Computed values

A two-dimensional structure of Tl₂O (#166) (4-layer) was studied in PBE+D3(BJ), where its mean nearest-neighbour distance equals 2.557 angstrom, its vertical height h between the lowest and highest atoms equals 22.01 angstrom and its avg. interlayer spacing equals 6.320 angstrom.
the (001) Co₅Pt surface (#10) (12.2-Å-thick slab) was studied in PET-OMat-S (machine-learned potential), where its surface formation energy equals 2.27 J/m2.
the (0001) C40 VSi₂ surface (#180) (4.2-Å-thick slab) was studied in RPBE (remark: doubtful: it includes the strain energy of another functional's geometry), where its surface formation energy equals 2.01 J/m2.
Sulfur-site chlorine (next to 2 Nb and 1 Ti) in TiNbS₄ (#65) (1-in-16 replacement) was studied in DFT-r2SCAN, where its ΔE_sub equals -0.94 eV.
the (010) monoclinic ZrO₂ surface (#14) (10.5-Å-thick slab) was studied in PET-OMAD-S+D3(BJ) (machine-learned potential), where its surface formation energy equals 3.03 J/m2. In experiments on ZrO2 (monoclinic, P21/c), the mean surface energy is 3.4 J/m² (surface enthalpy, anhydrous surface, averaged over facets, calorimetry on nanoparticles).
Within DFT (LDA), Hf substituting for Zr (14-fold site) in Zr6NiTe2 (P-62m) (5.56% Hf) is found to have a DOS within ~0.4 eV of E_F of 0.725 states/eV per atom.
Within DFT-PBE, Cd3In (Pm-3m) is found to have a DOS within ~0.4 eV of E_F of 0.363 states/eV per atom.
Vanadium-site tungsten in half-Heusler VCoSb (1-in-8 replacement) was studied in MACE-MPA-0 (machine-learned potential), where its ΔE_sub equals 1.46 eV.
Within PBE+D3(BJ), a sheet of 3R-NbSe2 (R3m) (1 layer) is found to have a DOS within ~0.2 eV of E_F of 0.888 states/eV per atom.
Within DFT-PBEsol, Cd substituting for Cu in NiCuAl (P3m1) (25% Cd) is found to have a DOS within ~0.4 eV of E_F of 0.580 states/eV per atom.
Within PBE+D3(BJ), a two-dimensional structure of Sn₃S₂Se₄ (#12) (2-layer) (remark: doubtful) is found to have a CBM effective mass of 0.34 m₀.
Within DFT-r2SCAN, Ti₃W₃Sb₂ (#155) is found to have a DOS within ~0.4 eV of E_F of 0.489 states/eV per atom.
Within HSE06+D3(BJ), the (100) AgP₂ surface (#14) (11.3-Å-thick slab) is found to have an ionisation energy of 4.36 eV.
Within DFT (LDA), the (001) MnZnTe₂ surface (#58) (4.2-Å-thick slab) is found to have a mean nearest-neighbour distance of 2.693 angstrom, a vertical distance between the film's topmost and bottommost nuclei of 3.004 angstrom and a closest atom–atom distance of 2.677 angstrom.
Within DFT-PBE, the (010) Zr₃RuW₂Si₃ surface (#38) (6.1-Å-thick slab) is found to have an electron work function of 3.87 eV.
the (110) half-Heusler NiMnSb surface (#216) (4.1-Å-thick slab) was studied in DFT-r2SCAN, where its electron work function equals 4.44 eV.
Within DFT-PBE, the (110) TiSi surface (#225) (7.2-Å-thick slab) is found to have an electron work function of 4.46 eV.
A neutral missing oxygen atom (site 3 of 4) in ordered Si₀.₂₅Ge₀.₇₅O₂ (#5) (supercell size: 24 atoms, reference: pure elements) was studied in SevenNet-l3i5 (machine-learned potential), where its energy of formation equals 3.15 eV.
A two-dimensional structure of SnSi₃H was studied in HSE03, where its ionisation energy equals 4.94 eV.
B2 Mo₀.₅W₀.₅ was studied in EAM (force field), where its mixing enthalpy (reference states: Mo and W, both in space group Im3̄m) equals 12.64 meV atom⁻¹.
Within DFT-PBEsol, a neutral Ge vacancy (next to 4 Si) in SnSi2Ge3 (P3m1) (24-atom cell, from the pure elements) (remark: doubtful: it includes the strain energy of another functional's geometry) is found to have an energy of formation of 2.59 eV.
Within PW91, a neutral hafnium antisite on the barium site in BaHfS₃ (#221) (supercell size: 40 atoms, reference: pure elements) (remark: doubtful: it includes the strain energy of another functional's geometry) is found to have an energy of formation of 7.10 eV.
Within rev-vdW-DF2, I substituting for S in Sn2PtSSe5 (P3m1) (1 in 4) is found to have a unit-cell parameter a of 3.823 angstrom, a c lattice constant of 17.29 angstrom, a mean distance between the dopant and its 3 nearest neighbours of 2.753 angstrom and a volume change per atom of 2.105 %.
Within DFT-r2SCAN, the (111) surface of MoCo3 (Pm-3m) (4.1 Å film) (remark: doubtful) is found to have a magnetic moment per atom of 0.71 μB per atom.